Calculated properties

LiBO2 [P21/c]
functional: r²SCAN, on the structure from r²SCAN
r2SCAN electronic dielectric constant ε∞: 2.51

GeTe [P213]
functional: r²SCAN, on the structure from r²SCAN+rVV10
r2SCAN electronic dielectric constant ε∞: 39.33
measured: GeTe (R3m): electronic permittivity 35 (2e+20 carriers per cm³, p-type)

Au3In3Pt2Sn2Zr5 [Imm2]
functional: r²SCAN, on the structure from HSEsol
r2SCAN electronic dielectric constant ε∞: 17.92

In3Sn3RuSi2AsO8 [R3]
functional: r²SCAN, on the structure from r²SCANh
r2SCAN electronic dielectric constant ε∞: 8.12